Calculated properties

* bare Ru(0001) slab, surface Ru atom (bonded to H and 9 Ru, and to N of the adsorbate; 0.1 Å above the adsorbate-free surface's top heavy atom) beside the adsorbed product of the step NH2* → NH* + H* (earlier: NH2 is adsorbed alone), 0.99 nm⁻² coverage: PBEsol ΔSCF on r2SCAN+rVV10 geometries (remark: the product may have lower forms) core-level Ru 3d5/2 binding energy (from the Fermi level, calibrated to one measured line) 279.92 eV, core-level Ru 3d5/2 binding-energy shift (relative to the substrate's own line) -0.07 eV